Computed values

trigonal GaAlTe2 in P3m1 | LDA | electron band mass 0.28 m_0
monoclinic Mn2NbVO7 in Cm | PBE | electron band mass 2.06 m_0
orthorhombic BN in Fmm2, nanosheet, 3-layer | GLLB-SC | electron band mass 0.48 m_0
cubic CsK3F4 in Pm-3m | rSCAN | electron band mass 0.52 m_0
ilmenite CdSnO3 | WC | electron band mass 0.16 m_0
NaZnF3 in Pm-3m | SCAN | electron band mass 0.48 m_0
monoclinic Li2TaNbO6 in C2 | PBE (remark: doubtful) | electron band mass 4.15 m_0
monoclinic BaAgCuO2 in C2/c | PBE | electron band mass 1.22 m_0
monoclinic Sn2Si2SO7 in Cm | PBE | electron band mass 0.32 m_0
Sn2PtSe6 in R-3 | PBE+D3(BJ) (remark: doubtful: the gap is so narrow that the bands may be inverted) | electron band mass 0.44 m_0
monoclinic BiSb3Se2Te4 in Pm | rev-vdW-DF2 (remark: doubtful: the gap is so narrow that the bands may be inverted) | electron band mass 0.12 m_0
tetragonal Lu2Si4TaNbO16 in P-4m2 | r2SCAN | electron band mass 2.07 m_0
4H-SnS2 in P63mc, sheet, 3 layers | PBE+D3(BJ) | electron band mass 0.36 m_0
B2CSe, sheet | LDA | electron band mass 0.42 m_0
CsRbAgSbCl6 in F-43m | PBEsol | electron band mass 0.35 m_0
monoclinic LuScTaNbO8 in P2 | PBE | electron band mass 2.92 m_0